First-principles data

## Na2TeCl4Br2 [I4/mmm]
DFT-r2SCAN results
remark: doubtful
reciprocal of the direction-averaged inverse hole effective mass: 1.569 m₀

## MgMoN2 [P63/mmc]
DFT (LDA) results
reciprocal of the direction-averaged inverse hole effective mass: 0.411 m₀

## C4Br4S3 [P-1]
rVV10 results
remark: doubtful
reciprocal of the direction-averaged inverse hole effective mass: 2.654 m₀

## C32H34N2O2S2 [P-1]
mTASK results
remark: doubtful
reciprocal of the direction-averaged inverse hole effective mass: 5.877 m₀

## BeCu2GeS4 [I-4]
DFT-PBEsol results
reciprocal of the direction-averaged inverse hole effective mass: 0.433 m₀
median of the optical transition energies: 4.690 eV

## alpha-CdP2, at a pressure of 1 GPa
TASK results
reciprocal of the direction-averaged inverse hole effective mass: 0.543 m₀

## KInI3 [R3]
DFT-r2SCAN results
reciprocal of the direction-averaged inverse hole effective mass: 0.863 m₀

## MgBi2Te4 [R-3m]
optPBE-vdW results
reciprocal of the direction-averaged inverse hole effective mass: 0.331 m₀
G_VRH: 16.54 GPa
Hill Young's modulus EH: 41.39 GPa
C11: 61.70 GPa
C12: 20.48 GPa

## C18H10S4 [P-1]
r2SCAN+D3(BJ) results
remark: doubtful
reciprocal of the direction-averaged inverse hole effective mass: 2.103 m₀

## RbBrCl2 [R-3m], +2% (0001) biaxial strain
DFT-HSE06 results
remark: doubtful
reciprocal of the direction-averaged inverse hole effective mass: 2.429 m₀

## ordered Sn0.5Si0.5O2 [P312], +3% biaxial strain in (0001), no Poisson relaxation
mBJ results
remark: doubtful
reciprocal of the direction-averaged inverse hole effective mass: 5.601 m₀

## Si2CN4 [Aea2]
WC results
remark: doubtful
reciprocal of the direction-averaged inverse hole effective mass: 1.843 m₀